Simulation summary

Calculations on KCaAu2As2 (P-3m1, trigonal) with r2SCAN meta-GGA yield a heat of formation of -0.7 eV/atom.
With r2SCAN+U, we obtain for α-manganese molybdate (C2/m, monoclinic) a heat of formation of -2.0 eV/atom. Measurements on it find a formation enthalpy of -1192 kJ/mol (298 K).
Calculations on Li7O3F (P-3m1, trigonal) with r2SCAN meta-GGA yield a heat of formation of -2.2 eV/atom.
Calculations on Ga23Ge2As11P12 (P3m1, trigonal) (NSP calculation) with HSE06 hybrid DFT yield a heat of formation of -0.4 eV/atom.